Computed values

r2SCAN meta-GGA gives Ta₂CuP (P2₁/m, no. 11) a volume-specific absorption cross-section σ_abs/V of a small sphere in H₂O (400–700 nm) of 12 μm²/μm³ and a volume-specific absorption cross-section σ_abs/V of a small sphere in H₂O (700–1350 nm) of 4.7 μm²/μm³.
r2SCAN+rVV10 predicts that Tl₃Re₂NBr₁₀ (I4/mmm, no. 139) has a net magnetization of 0.0 μB per atom.